DFT results

PBEsol run on SrLaFe2O6 (P4/mmm), spins alternating (001) planes finished: density = 6.519 g/cm³, mean distance to the nearest neighbour = 2.055 Å
PBE run on Pb2HfTiO6 (P4/mmm) finished: density = 9.072 g/cm³, mean distance to the nearest neighbour = 2.172 Å, lattice constant a = 5.736 Å, lattice constant c = 4.098 Å
LDA run on cubic tantalum monocarbide finished: density = 14.90 g/cm³, mean distance to the nearest neighbour = 2.207 Å, lattice constant a = 4.414 Å, shortest distance from Ta to another atom = 2.207 Å [measured: density 14.48 g/cm³ (theoretical (fully dense)), a = 4.456 Å]
PBE+D3(BJ) run on WPBr (P-6m2) finished: density = 9.192 g/cm³, mean distance to the nearest neighbour = 2.546 Å, lattice constant a = 3.166 Å, lattice constant c = 12.27 Å, mean distance from the P site to its 3 nearest neighbours = 2.445 Å